Calculated properties

Calculations on RbHg2Br5 (space group P21/m, no. 11) with r2SCAN+rVV10 yield an energy above the ground-state hull of 15 meV/atom, a cohesive energy (E_coh) of 2.13 eV per atom, a theoretical density of 5.52 g/cm^3 and a formation energy E_f calculated with spin–orbit coupling (SOC) of -0.909 eV per atom.

Calculations on CaZnIrO5 (space group C2/c, no. 15) with DFT (r2SCAN) yield a mean Bader charge on calcium atoms of 1.65 e, a mean Bader charge on zinc atoms of 1.36 e, a mean Bader charge on iridium atoms of 2.31 e and a mean Bader charge on oxygen atoms of -1.06 e.

With DFT (r2SCAN), we obtain for Bi3O4Cl (space group C2/c) a chlorine 3p occupation number per atom of 5.6 and an occupied Cl 3p band centre relative to the VBM of -1.94 eV.

With DFT (r2SCAN), we obtain for BaIn2Ge (space group Cmcm, no. 63) a V_zz at the Ba nucleus of 1.61 ×10²¹ V/m², a (V_xx − V_yy)/V_zz at the Ba site of 0.69, a Ba NQCC (absolute value) of 9.20 MHz, a highest-frequency Ba NQR line of 4.95 MHz, a V_zz at the Ge nucleus of 2.85 ×10²¹ V/m² and a (V_xx − V_yy)/V_zz at the Ge site of 0.20.